First-principles data

Calculations on an O atom (bonded to 2 In and 1 Ga; 3.31 Å from the defect) at an O vacancy (charge 0; the missing O was bonded to 1 In and 2 Ga; nearest metals Ga at 1.9 Å, In at 2.2 Å, Ga at 3.0 Å, In at 3.0 Å and Zn at 3.5 Å) in am-InGaZnO4 with HSE06 on r²SCAN geometries (remark: such values missed their lab check; a learned potential made the glass; includes a lasting rearrangement of the glass) yield a ¹⁷O C_Q of 5.22 MHz.